Computed values

RPBE predicts that the Σ11 (7 7 10)/(1 1 14)[1-10] asymmetric tilt grain boundary in bcc W (remark: the same calculation in r2SCAN missed its lab check) has a γGB of 2.463 J m-2.